Computed values

When a carbon dopant on a nitrogen site (CN) in N2Sc3 (No. 166) (1/14 substitution) is calculated with PET-MAD-S 1.6 (machine-learned potential), the substitutional energy is 2.47 eV.

We ran DFT-r2SCAN on a bismuth dopant on a selenium site (BiSe) (site 1 of 3) in CdHg4Se3Te2 (No. 5) (1/9 substitution) and found that its substitutional energy is 1.51 eV.